Computed values

Q: What does DD-PBE0 on HSE06 geometries give for the F_O-Si_La complex in A-lanthanum oxide (charge +1, spin 1/2, on the O site with 6 La at a mean 2.73 Å, about C1 symmetry, nucleus: La with 7 O at 2.32 to 2.88 Å, 3.76 Å from the atom with the most spin) (remark: hardly checked against measurements for such a metal; this charge is never the stable one; the cell is far too small for this state; the orbital term is left out, and may be large; the isotropic part lacks core polarization)?
A: The A_iso(¹³⁹La) is 62.5 MHz and the b(¹³⁹La) (A∥ = a_iso + 2b) is 4.98 MHz.